Simulation summary

compound; space group; case; method; ΔHf [eV/atom]
MoSnS4; Cm; 2D sheet, 1-layer-thick film; PBE+D3(BJ); -0.35